DFT results

[dielectric-dependent range-separated hybrid r2SCAN] single Mo vacancy in a freestanding 2H-MoSe2 monolayer (remark: such values missed their lab check): (+/0) charge transition level above the VBM = 0.45 eV, donor ionization energy (+/0) = 1.98 eV, (+1/0) charge transition level relative to the vacuum level = -5.53 eV, acceptor ionization energy (0/−) = 1.26 eV, (0/−) charge transition level below the CBM = 1.18 eV, (0/-1) charge transition level relative to the vacuum level = -4.73 eV
[DD-r2SCAN] monoclinic ZrO2 (P21/c), Re on Zr's site, in its lowest form at each charge (remark: not checked against measurements): (+/0) charge transition level above the VBM = 3.29 eV, pressure coefficient of the (+1/0) transition level relative to the valence band maximum = 41 meV/GPa, d[EC − ε(+1/0)]/dP = -39 meV/GPa
[r2SCAN with HSE06 band edges + a hydrogenic model with r2SCAN's band mass] cubic In2O3, platinum interstitial (remark: a lower state may be missing; spin-orbit coupling matters here, and is left out; less sure for a partly filled d or f shell; the host's gap may be too narrow): (2+/+) charge transition level above the VBM = 2.50 eV, (2+/+) charge transition level below the CBM = 0.10 eV, (+/0) charge transition level above the VBM = 2.58 eV, donor ionization energy (+/0) = 0.03 eV
[HISS] monoclinic indium gallium zinc oxide InGaZnO4 (P2/m), complex formed by the hydrogen interstitial and a lithium atom occupying a zinc lattice site, cation-ordered cell, M = 1 μB at charge +1, M = 0 μB at charge 0 (remark: this method missed its lab check): (+/0) charge transition level above the VBM = 0.67 eV, donor ionization energy (+/0) = 3.38 eV
[r2SCAN with HSE06 band edges] tetragonal HfO2, boron atom occupying a hafnium lattice site (remark: the host's gap may be too narrow; the carriers probably lie mostly on the host's atoms; this method missed its lab check): (3+/2+) charge transition level above the VBM = 1.24 eV, (3+/2+) charge transition level below the CBM = 5.13 eV
[HISS] alpha-Al2O3, carbon interstitial, spin magnetic moments of 1 and 0 μB in charge states +1 and 0, respectively, metastable in charge state +1 (remark: one charge is never the lowest (negative U); this method missed its lab check): (+/0) charge transition level above the VBM = 4.29 eV, donor ionization energy (+/0) = 5.16 eV
[r2SCAN+rVV10+SOC] OH-for-Se substitution in a free-standing octahedral (1T) ZrSe2 monolayer (remark: a shallow level, mostly set by the cell's size; depends on the cell's size; one charge is never the lowest in HSE06 (negative U); such values missed their lab check): (+/0) charge transition level above the VBM = 0.54 eV, donor ionization energy (+/0) = 0.15 eV, (+1/0) charge transition level relative to the vacuum level = -5.29 eV
[HSE06 hybrid DFT] wurtzite GaN (P63mc), Rh on Ga's site, in its lowest form at each charge (remark: not checked against measurements): acceptor ionization energy (0/−) = 2.07 eV, pressure coefficient of the (0/-1) transition level relative to the valence band maximum = 14 meV/GPa, d[EC − ε(0/-1)]/dP = 24 meV/GPa
[HSE06 hybrid DFT] nitrogen incorporated in place of oxygen in an amorphous In-Ga-O network (In-to-Ga ratio of 2 to 1), O site, first-shell In at 2.14, 2.16, 2.20 and 2.38 Å in the undefected cell (remark: a learned potential made the glass; not checked against measurements, and a related check on crystals missed; one site in one model): (+/−) charge transition level above the VBM = 1.84 eV
[G0W0 from r2SCAN + r2SCAN relaxation energies] anatase TiO2, tungsten interstitial (remark: a lower state may be missing; spin-orbit coupling matters here, and is left out; less sure for a partly filled d or f shell; an unsure finite-size correction; a charge may not be stable; the host's gap is unsure; not converged with the cell's size; not checked against measurements): (6+/5+) charge transition level above the VBM = 2.51 eV, (5+/4+) charge transition level above the VBM = 2.39 eV
[r2SCAN meta-GGA] 4H-SiC, ruthenium interstitial, energetically preferred configuration in each charge state (remark: not checked against measurements): (2+/+) charge transition level above the VBM = 1.66 eV, pressure coefficient of the (+2/+1) transition level relative to the valence band maximum = 10 meV/GPa, d[EC − ε(+2/+1)]/dP = -8 meV/GPa
[HSE06 hybrid DFT] diamond cubic Si (Fd-3m), divacancy, spin-polarized, total moment 0 μB at charge state 0 and 1 μB at charge state -1 (remark: may be a broken-symmetry spin state; the spin is unsure): acceptor ionization energy (0/−) = 0.80 eV, (0/−) charge transition level below the CBM = 0.33 eV
[HSE06 hybrid DFT] Mo interstitial impurity inside a free-standing trigonal-prismatic (2H) WSe2 monolayer (remark: the same atoms are lower as another defect; such values missed their lab check): (+/0) charge transition level above the VBM = 0.55 eV, donor ionization energy (+/0) = 1.53 eV, (+1/0) charge transition level relative to the vacuum level = -4.93 eV, acceptor ionization energy (0/−) = 1.83 eV, (0/−) charge transition level below the CBM = 0.25 eV, (0/-1) charge transition level relative to the vacuum level = -3.65 eV
[HSE06 hybrid DFT] hafnium adatom on a free-standing trigonal-prismatic (2H) MoS2 monolayer (remark: the same atoms are lower as another defect; such values missed their lab check): (2+/+) charge transition level above the VBM = 0.17 eV, (2+/+) charge transition level below the CBM = 2.05 eV, (+2/+1) charge transition level relative to the vacuum level = -6.20 eV, (+/0) charge transition level above the VBM = 1.14 eV, donor ionization energy (+/0) = 1.09 eV, (+1/0) charge transition level relative to the vacuum level = -5.24 eV
[r2SCAN+rVV10] interstitial of Cu within the atomic layer of free-standing single-layer InSe (remark: depends on the cell's size; the same atoms are lower as another defect; such values missed their lab check): acceptor ionization energy (0/−) = 1.90 eV, (0/−) charge transition level below the CBM = 0.17 eV, (0/-1) charge transition level relative to the vacuum level = -4.37 eV
[r2SCAN+rVV10+SOC] N on O's site in free-standing monolayer BiOCl (remark: such values missed their lab check): (2+/−) charge transition level above the VBM = 0.59 eV, (2+/−) charge transition level below the CBM = 2.26 eV, (+2/-1) charge transition level relative to the vacuum level = -7.15 eV
[HSE06 hybrid DFT] hexagonal La2O3, molybdenum atom occupying a lanthanum lattice site (remark: less sure for a partly filled d or f shell; r2SCAN misplaces the host's 4f levels; the host's gap may be too narrow): (−/2−) charge transition level above the VBM = 4.32 eV, (−/2−) charge transition level below the CBM = 0.95 eV
[r2SCAN with HSE06 band edges] tetragonal BaTiO3 (P4mm), Cr on Ti's site (remark: the perfect host is probably unstable at 0 K; less sure for a partly filled d or f shell; the host's gap is unsure; this method missed its lab check): (2+/+) charge transition level above the VBM = 1.20 eV, (2+/+) charge transition level below the CBM = 2.10 eV
[DD-RSH-CAM] α-Si3N4 (P31c), interstitial As (remark: a lower state may be missing; this method missed its lab check): acceptor ionization energy (0/−) = 4.11 eV, (0/−) charge transition level below the CBM = 3.14 eV
[G0W0 from r2SCAN + r2SCAN relaxation energies] orthorhombic C1 N4 Si2 (Aea2), arsenic interstitial (remark: a lower state may be missing; the carriers may be the host's own; a charge may not be stable; the host's gap may be too narrow; not converged with the cell's size; not checked against measurements): (−/2−) charge transition level above the VBM = 5.17 eV
[HSE06 hybrid DFT] quartz (SiO2) (P3221), platinum interstitial, energetically preferred configuration in each charge state (remark: not checked against measurements): (+/0) charge transition level above the VBM = 3.56 eV, pressure coefficient of the (+1/0) transition level relative to the valence band maximum = 41 meV/GPa, d[EC − ε(+1/0)]/dP = 65 meV/GPa
[dielectric-dependent range-separated hybrid r2SCAN] Se_int inside the layer in free-standing Janus MoSSe monolayer (2H phase) (remark: the same atoms are lower as another defect; such values missed their lab check): acceptor ionization energy (0/−) = 2.45 eV, (0/−) charge transition level below the CBM = 0.14 eV, (0/-1) charge transition level relative to the vacuum level = -3.88 eV
[r2SCAN with HSE06 band edges] C-type Sc2O3, silicon atom occupying a scandium lattice site, 24d Wyckoff site with 6 oxygen neighbors, average site–O distance 2.12 Å (remark: the host's gap may be too narrow; this method missed its lab check): (+/−) charge transition level above the VBM = 4.95 eV, (+/−) charge transition level below the CBM = 0.75 eV
[r2SCAN with HSE06 band edges] periclase (MgO), nickel atom occupying a magnesium lattice site (remark: less sure for a partly filled d or f shell; the host's gap may be too narrow; this method missed its lab check): (2+/+) charge transition level above the VBM = 1.11 eV, (2+/+) charge transition level below the CBM = 5.43 eV, (+/0) charge transition level above the VBM = 1.50 eV, donor ionization energy (+/0) = 5.04 eV, acceptor ionization energy (0/−) = 5.64 eV, (0/−) charge transition level below the CBM = 0.90 eV